First-principles data

HSE06 ΔSCF on r2SCAN+rVV10 geometries predicts that a surface Cu atom (bonded to O; 0.9 Å below the adsorbate-free surface's top heavy atom; one of 4 alike) beside reacted GaMe3 (split into C2H6Ga (on O) and CH3O (with O from the slab, with no bond to the surface)) on bare Cu2O(111) (coverage 0.81 per nm²) (remark: its lab check passed, but had no case like this; another termination may be more stable; the surface is metastable, as it has a lower form; includes a rearrangement of the slab; other products may be lower; less sure for a transition metal in a compound) has an EB(Cu 2p3/2) − EB(substrate Cu 2p3/2) of 0.03 eV.